Relaxed structures from a DFT study of Mo on Si's site at the C core of the 90° Shockley partial in SiC (F-43m)

They can include metastable forms and reference structures, such as a clean host or a free molecule. Learned potentials proposed many of the starting structures, and made any amorphous part.

The defect in the dipole's cell (C288MoSi287, net moment 2 μB), relaxed in r2SCAN:
576
Lattice="15.0888 -15.1411 0.0158 16.9147 15.1411 -0.0209 0 0 12.3218" pbc="T T T"
Si 17.463 -12.299 0.018
C 12.052 -10.415 0.01
C 17.405 -10.42 0.022
Si 13.836 -9.779 0.009
C 8.431 -7.881 0.021
C 13.82 -7.882 0.008
C 19.161 -7.872 0.016
Si 15.609 -7.254 0.036
Si 20.922 -7.255 0.007
Si 10.225 -7.24 0.011
C 15.645 -5.36 0.007
C 20.933 -5.381 0.007
Si 22.705 -4.786 0.023
Si 6.599 -4.695 0.011
Si 12.086 -4.712 0.003
Si 17.434 -4.733 0.003
C 22.756 -2.9 0.024
C 27.846 -2.917 0.008
C 6.524 -2.805 0.006
C 12.193 -2.82 0.002
C 17.539 -2.843 0
Si 2.874 -2.198 0.011
Si 14.029 -2.181 0.009
C 2.616 -0.312 0.032
C 14.291 -0.302 0.007
Si 0.81 0.317 0.004
Si 6.051 0.359 0.017
C 16.277 2.216 -0.001
C 27.266 2.157 0.005
Si 18.079 2.845 -0.005
Si 29.043 2.829 -0.007
Si 12.824 2.902 0
C 18.152 4.735 0.001
C 23.545 4.682 0.029
C 12.867 4.767 0.005
Si 25.346 5.331 0.006
Si 14.629 5.38 0.002
Si 19.948 5.355 0.005
C 9.344 7.242 -0.003
C 14.637 7.256 0.005
C 19.964 7.253 0.002
Si 11.107 7.852 0.019
Si 16.4 7.888 0
Si 21.753 7.888 0.007
C 11.083 9.715 0.047
C 16.363 9.775 -0.004
C 21.729 9.789 -0.004
Si 12.829 10.355 0.006
Si 18.127 10.408 -0.007
C 18.03 12.297 -0.015
Si 14.471 12.907 -0.017
Si 10.914 0.502 0.138
Si 23.542 2.756 0.066
Si 24.525 -2.324 0.171
C 25.057 -0.5 0.607
Si 8.814 0.505 1.165
C 26.591 -0.493 1.316
C 9.408 -2.731 1.449
C 13.052 -12.935 1.546
C 14.74 -10.407 1.548
C 20.037 -10.372 1.533
C 11.125 -7.885 1.548
C 21.788 -7.884 1.541
Si 12.925 -7.252 1.55
Si 18.268 -7.252 1.548
C 12.964 -5.35 1.548
C 18.294 -5.37 1.543
C 7.547 -5.297 1.548
Si 20.07 -4.754 1.546
Si 9.364 -4.659 1.509
Si 14.77 -4.724 1.548
C 20.151 -2.869 1.54
C 14.877 -2.831 1.549
Si 16.697 -2.202 1.539
Si 11.336 -2.148 1.528
C 22.172 -0.382 1.489
C 16.936 -0.315 1.526
Si 18.761 0.312 1.498
Si 30.174 0.311 1.511
C 3.265 2.219 1.537
C 13.646 2.226 1.542
C 18.96 2.2 1.528
C 8.45 2.318 1.465
Si 20.793 2.805 1.534
Si 4.986 2.899 1.517
Si 10.201 2.948 1.524
Si 15.424 2.853 1.541
C 15.495 4.739 1.542
C 20.844 4.71 1.543
C 26.242 4.667 1.539
C 10.222 4.796 1.538
Si 6.702 5.4 1.509
Si 11.99 5.383 1.544
Si 17.274 5.37 1.541
C 17.289 7.26 1.541
Si 13.749 7.874 1.547
Si 19.069 7.891 1.54
C 13.715 9.75 1.548
C 19.04 9.787 1.536
Si 15.463 10.395 1.536
Si 20.82 10.43 1.535
C 15.371 12.28 1.524
Si 17.109 12.929 1.524
C 16.887 14.819 1.519
Si 14.815 -12.297 1.55
Si 11.129 -9.803 1.552
Si 16.51 -9.776 1.551
C 16.496 -7.887 1.563
Si 23.554 -7.294 1.552
Si 7.537 -7.23 1.561
C 23.546 -5.446 1.559
Si 25.295 -4.838 1.625
C 3.824 -2.815 1.555
Si 21.926 -2.272 1.554
Si 26.967 -2.329 1.555
Si 5.61 -2.146 1.568
C 5.338 -0.26 1.613
C 11.756 -0.296 1.59
Si 3.483 0.336 1.565
Si 13.498 0.336 1.561
Si 26.268 2.728 1.552
Si 22.651 5.329 1.568
C 11.991 7.245 1.556
C 22.662 7.252 1.55
C 25.265 -2.995 1.715
C 24.383 2.108 1.657
Si 23.92 0.232 1.87
C 9.092 -0.276 2.893
Si 8.599 -2.103 3.021
C 29.279 -0.336 3.011
Si 21.341 0.269 3.019
Si 27.402 0.265 2.963
Si 7.581 2.945 3.014
C 7.585 4.799 3.042
C 15.717 -12.928 3.089
Si 17.468 -12.292 3.092
C 12.05 -10.421 3.089
C 17.4 -10.408 3.087
Si 13.835 -9.782 3.087
Si 19.155 -9.764 3.081
C 8.437 -7.883 3.096
C 13.822 -7.886 3.086
C 19.139 -7.891 3.083
Si 15.608 -7.255 3.085
Si 20.903 -7.276 3.08
Si 10.232 -7.229 3.084
C 15.645 -5.363 3.084
C 20.907 -5.418 3.085
C 10.254 -5.301 3.071
Si 22.673 -4.846 3.092
Si 12.078 -4.701 3.087
Si 17.432 -4.735 3.083
Si 6.65 -4.637 3.093
C 22.678 -3.02 3.089
C 27.85 -2.903 3.102
C 12.163 -2.802 3.096
C 17.536 -2.847 3.08
C 6.645 -2.67 3.092
Si 2.866 -2.202 3.088
Si 14.022 -2.185 3.09
Si 19.327 -2.223 3.077
C 2.623 -0.313 3.087
C 14.295 -0.302 3.111
C 19.547 -0.335 3.056
Si 0.823 0.32 3.07
Si 10.863 0.349 3.091
Si 16.104 0.326 3.086
C 11.015 2.239 3.06
C 16.284 2.214 3.078
C 21.657 2.157 3.096
C 27.243 2.164 3.064
C 5.826 2.347 3.068
Si 18.086 2.842 3.073
Si 29.033 2.819 3.06
Si 12.788 2.86 3.076
C 12.846 4.739 3.083
C 18.157 4.736 3.078
C 23.544 4.682 3.129
Si 25.35 5.329 3.086
Si 9.346 5.399 3.073
Si 14.618 5.365 3.082
Si 19.954 5.358 3.082
C 14.629 7.246 3.085
C 9.346 7.252 3.082
C 19.973 7.264 3.08
Si 11.112 7.848 3.102
Si 16.396 7.883 3.081
Si 21.767 7.905 3.085
C 11.094 9.7 3.129
C 16.36 9.77 3.076
C 21.76 9.829 3.075
Si 12.829 10.359 3.094
Si 18.124 10.405 3.073
C 18.025 12.294 3.064
Si 14.466 12.917 3.056
Si 6.016 0.497 3.216
Si 23.532 2.757 3.185
Si 24.358 -2.348 3.267
C 23.845 -0.514 3.732
Si 8.107 0.51 4.252
C 22.305 -0.502 4.404
C 26.734 -0.38 4.547
C 13.038 -12.939 4.622
Si 14.81 -12.302 4.628
C 14.736 -10.41 4.629
C 20.036 -10.368 4.628
Si 11.147 -9.78 4.629
Si 16.507 -9.779 4.623
C 11.135 -7.872 4.622
C 16.493 -7.89 4.608
C 21.79 -7.882 4.617
Si 18.265 -7.257 4.619
Si 23.555 -7.284 4.636
Si 7.536 -7.232 4.635
Si 12.931 -7.247 4.623
C 18.289 -5.376 4.624
C 23.548 -5.429 4.644
C 7.546 -5.301 4.632
C 12.97 -5.35 4.621
Si 20.063 -4.768 4.623
Si 9.361 -4.662 4.622
Si 14.773 -4.724 4.622
C 20.137 -2.893 4.621
C 3.807 -2.834 4.623
C 14.884 -2.835 4.623
C 9.4 -2.733 4.619
Si 21.908 -2.329 4.611
Si 26.961 -2.272 4.632
Si 16.698 -2.202 4.621
Si 5.575 -2.147 4.628
C 16.939 -0.316 4.621
Si 3.42 0.328 4.645
Si 13.434 0.348 4.645
Si 18.742 0.316 4.603
Si 30.153 0.309 4.57
C 3.259 2.219 4.619
C 13.634 2.228 4.619
C 18.948 2.206 4.617
C 8.44 2.319 4.55
Si 20.774 2.82 4.621
Si 26.338 2.807 4.637
Si 4.981 2.905 4.619
Si 10.195 2.902 4.598
Si 15.422 2.85 4.616
C 15.492 4.737 4.621
C 20.837 4.72 4.627
C 26.277 4.712 4.622
C 10.217 4.767 4.609
Si 22.644 5.341 4.648
Si 6.704 5.398 4.592
Si 11.984 5.372 4.626
Si 17.273 5.366 4.619
C 11.989 7.237 4.639
C 17.288 7.256 4.62
C 22.659 7.259 4.629
Si 13.749 7.868 4.627
Si 19.068 7.886 4.62
C 13.717 9.742 4.627
C 19.036 9.779 4.614
Si 15.463 10.396 4.615
Si 20.814 10.42 4.614
C 15.37 12.285 4.602
Si 17.11 12.93 4.601
C 16.889 14.822 4.583
Si 25.304 -4.826 4.683
C 25.28 -2.974 4.739
Si 11.293 -2.151 4.65
C 5.165 -0.286 4.682
C 11.574 -0.266 4.694
C 24.556 2.142 4.741
Si 24.989 0.259 4.954
C 7.826 -0.285 5.962
Si 21.514 0.26 6.048
C 19.161 -7.873 6.149
Si 15.609 -7.254 6.137
C 10.267 -5.327 6.149
Si 8.318 -2.138 6.093
C 19.634 -0.337 6.102
C 29.361 -0.341 6.125
Si 27.567 0.263 6.081
C 21.689 2.158 6.137
C 5.876 2.254 6.145
Si 7.589 2.933 6.102
C 7.581 4.789 6.128
Si 9.346 5.387 6.148
C 18.03 12.297 6.146
Si 14.471 12.907 6.143
C 15.71 -12.932 6.169
Si 17.463 -12.299 6.166
C 12.052 -10.415 6.171
C 17.405 -10.42 6.154
Si 13.836 -9.779 6.17
Si 19.154 -9.748 6.158
C 8.431 -7.881 6.173
C 13.82 -7.883 6.166
Si 20.922 -7.255 6.155
Si 10.225 -7.24 6.157
C 15.645 -5.359 6.164
C 20.933 -5.381 6.165
Si 22.705 -4.786 6.182
Si 6.599 -4.695 6.172
Si 12.086 -4.712 6.16
Si 17.434 -4.732 6.164
C 22.756 -2.9 6.184
C 27.847 -2.917 6.168
C 6.524 -2.805 6.167
C 12.192 -2.82 6.159
C 17.539 -2.842 6.162
Si 2.874 -2.198 6.172
Si 14.029 -2.181 6.156
Si 19.339 -2.22 6.153
C 2.616 -0.312 6.193
C 14.291 -0.302 6.16
Si 0.81 0.317 6.164
Si 16.092 0.329 6.15
Si 6.051 0.359 6.178
C 16.277 2.216 6.158
C 27.267 2.157 6.166
C 11.072 2.347 6.154
Si 18.079 2.845 6.155
Si 23.542 2.756 6.225
Si 29.043 2.829 6.154
Si 12.824 2.902 6.16
C 18.152 4.735 6.161
C 23.545 4.682 6.188
C 12.867 4.767 6.166
Si 25.346 5.331 6.164
Si 14.629 5.38 6.163
Si 19.948 5.355 6.165
C 9.344 7.241 6.158
C 14.637 7.256 6.167
C 19.964 7.253 6.163
Si 11.107 7.852 6.18
Si 16.4 7.888 6.161
Si 21.753 7.888 6.167
C 11.083 9.715 6.208
C 16.363 9.775 6.157
C 21.729 9.789 6.157
Si 12.829 10.355 6.166
Si 18.127 10.408 6.154
Si 24.525 -2.324 6.331
Si 10.914 0.502 6.299
C 25.058 -0.5 6.767
Si 8.814 0.505 7.327
C 26.591 -0.496 7.476
C 16.558 -7.933 7.593
C 9.409 -2.732 7.609
C 22.173 -0.381 7.65
C 8.45 2.319 7.627
C 13.05 -12.939 7.707
Si 14.814 -12.302 7.71
C 14.737 -10.411 7.709
C 20.033 -10.369 7.691
Si 11.121 -9.809 7.711
Si 16.518 -9.8 7.691
C 11.1 -7.889 7.696
C 21.782 -7.883 7.698
Si 12.893 -7.257 7.693
Si 18.293 -7.251 7.688
Si 23.551 -7.294 7.711
Si 7.539 -7.231 7.719
C 12.964 -5.351 7.707
C 18.299 -5.366 7.704
C 23.545 -5.446 7.719
C 7.548 -5.297 7.708
Si 20.074 -4.751 7.705
Si 9.365 -4.661 7.669
Si 14.764 -4.696 7.692
C 20.154 -2.866 7.7
C 3.824 -2.815 7.716
C 14.873 -2.808 7.698
Si 21.928 -2.271 7.714
Si 26.967 -2.331 7.715
Si 16.698 -2.193 7.699
Si 5.61 -2.146 7.729
Si 11.338 -2.15 7.687
C 11.757 -0.298 7.75
C 16.936 -0.309 7.686
Si 3.481 0.339 7.724
Si 13.5 0.334 7.719
Si 18.762 0.315 7.659
Si 30.173 0.309 7.672
C 3.262 2.223 7.693
C 13.647 2.224 7.701
C 18.96 2.203 7.689
Si 26.265 2.724 7.712
Si 20.794 2.806 7.694
Si 4.983 2.901 7.677
Si 10.201 2.947 7.686
Si 15.425 2.853 7.701
C 15.495 4.739 7.703
C 20.844 4.71 7.703
C 26.236 4.664 7.699
C 10.221 4.796 7.699
Si 22.651 5.329 7.728
Si 6.699 5.401 7.668
Si 11.99 5.382 7.705
Si 17.274 5.37 7.702
C 11.99 7.244 7.717
C 17.29 7.26 7.702
C 22.663 7.252 7.71
Si 13.749 7.874 7.708
Si 19.07 7.891 7.701
C 13.715 9.75 7.709
C 19.04 9.787 7.697
Si 15.463 10.395 7.697
Si 20.82 10.43 7.696
C 15.371 12.28 7.684
Si 17.109 12.928 7.684
C 16.887 14.819 7.679
Si 25.294 -4.838 7.786
C 5.337 -0.259 7.774
C 24.381 2.107 7.817
C 25.265 -2.995 7.875
Si 23.921 0.232 8.029
C 9.093 -0.277 9.054
Si 27.398 0.259 9.124
C 15.715 -12.93 9.25
C 12.028 -10.446 9.25
C 17.398 -10.409 9.248
Si 13.809 -9.814 9.248
Si 19.151 -9.762 9.242
C 13.676 -7.942 9.247
C 19.138 -7.888 9.243
Mo 15.594 -7.253 9.246
Si 20.903 -7.274 9.241
Si 10.224 -7.232 9.245
C 20.908 -5.416 9.246
C 10.255 -5.303 9.232
C 15.655 -5.215 9.245
Si 12.08 -4.703 9.248
Si 17.454 -4.7 9.244
C 17.551 -2.82 9.241
Si 2.867 -2.2 9.249
Si 19.336 -2.211 9.238
Si 8.601 -2.104 9.182
C 2.623 -0.31 9.248
C 19.552 -0.327 9.217
C 29.277 -0.338 9.172
Si 0.823 0.319 9.231
Si 16.104 0.33 9.247
Si 21.344 0.272 9.179
C 11.015 2.238 9.221
C 16.285 2.216 9.239
C 27.235 2.154 9.225
C 5.823 2.35 9.229
Si 18.086 2.844 9.234
Si 29.022 2.805 9.221
Si 7.579 2.947 9.175
Si 12.79 2.858 9.237
C 12.847 4.737 9.244
C 18.158 4.737 9.239
C 7.581 4.801 9.203
Si 25.346 5.327 9.247
Si 9.344 5.399 9.234
Si 14.618 5.365 9.243
Si 19.955 5.359 9.243
C 14.629 7.246 9.246
C 9.341 7.252 9.243
C 19.975 7.265 9.241
Si 16.396 7.883 9.242
Si 21.769 7.905 9.246
C 16.36 9.77 9.237
C 21.761 9.829 9.236
Si 18.124 10.406 9.234
C 18.025 12.294 9.225
Si 14.465 12.915 9.217
Si 17.467 -12.293 9.253
C 8.433 -7.885 9.257
Si 22.674 -4.846 9.253
Si 6.651 -4.638 9.254
C 22.679 -3.019 9.25
C 27.849 -2.904 9.263
C 12.164 -2.804 9.257
C 6.646 -2.67 9.252
Si 14.022 -2.18 9.251
C 14.296 -0.298 9.272
Si 10.865 0.348 9.252
C 21.658 2.159 9.257
Si 23.531 2.757 9.346
C 23.542 4.681 9.289
Si 11.109 7.847 9.263
C 11.092 9.7 9.29
Si 12.828 10.358 9.255
Si 24.36 -2.348 9.428
Si 6.014 0.499 9.376
C 23.847 -0.514 9.892
Si 8.107 0.51 10.412
C 22.307 -0.501 10.565
C 26.734 -0.383 10.71
Si 30.152 0.306 10.732
C 8.439 2.32 10.71
C 16.889 14.821 10.745
C 13.036 -12.943 10.783
Si 14.808 -12.307 10.79
C 14.733 -10.415 10.79
C 20.031 -10.365 10.792
Si 11.139 -9.786 10.792
Si 16.515 -9.804 10.805
C 11.11 -7.876 10.796
C 21.784 -7.881 10.783
Si 12.899 -7.252 10.802
Si 18.289 -7.255 10.8
Si 23.551 -7.284 10.798
Si 7.538 -7.232 10.799
C 12.969 -5.351 10.784
C 18.293 -5.373 10.785
C 23.547 -5.429 10.806
C 7.547 -5.301 10.794
Si 20.067 -4.765 10.785
Si 25.303 -4.827 10.845
Si 9.362 -4.663 10.784
Si 14.768 -4.697 10.8
C 20.14 -2.89 10.782
C 3.807 -2.833 10.784
C 14.879 -2.812 10.796
C 9.402 -2.734 10.78
Si 21.911 -2.328 10.773
Si 26.961 -2.274 10.794
Si 11.294 -2.152 10.812
Si 16.7 -2.193 10.784
Si 5.575 -2.147 10.789
C 5.164 -0.285 10.843
C 16.939 -0.31 10.783
Si 3.419 0.331 10.807
Si 13.436 0.346 10.809
Si 18.743 0.319 10.764
C 3.256 2.223 10.784
C 13.636 2.226 10.782
C 18.948 2.208 10.778
Si 20.774 2.821 10.782
Si 26.335 2.804 10.798
Si 4.979 2.907 10.781
Si 10.195 2.902 10.759
Si 15.422 2.85 10.778
C 15.493 4.737 10.782
C 20.837 4.721 10.788
C 26.271 4.708 10.784
C 10.217 4.767 10.769
Si 22.644 5.341 10.81
Si 6.701 5.399 10.755
Si 11.984 5.371 10.787
Si 17.274 5.366 10.78
C 11.988 7.237 10.799
C 17.289 7.256 10.781
C 22.66 7.259 10.791
Si 13.748 7.868 10.788
Si 19.068 7.886 10.781
C 13.717 9.742 10.788
C 19.036 9.78 10.774
Si 15.462 10.396 10.777
Si 20.814 10.421 10.775
C 15.37 12.285 10.763
Si 17.11 12.93 10.763
C 16.555 -7.936 10.9
C 25.279 -2.975 10.901
C 11.576 -0.267 10.855
C 24.554 2.14 10.903
Si 24.988 0.258 11.115
C 7.826 -0.285 12.122
Si 21.514 0.26 12.21
Si 27.567 0.263 12.242
C 15.71 -12.932 12.332
Si 19.154 -9.748 12.328
C 10.267 -5.327 12.314
Si 19.339 -2.22 12.314
Si 8.318 -2.138 12.254
C 19.634 -0.337 12.263
C 29.361 -0.341 12.288
Si 16.092 0.329 12.315
C 21.689 2.158 12.299
C 5.876 2.254 12.305
C 11.072 2.347 12.314
Si 7.589 2.933 12.263
C 7.581 4.789 12.289
Si 9.346 5.387 12.308
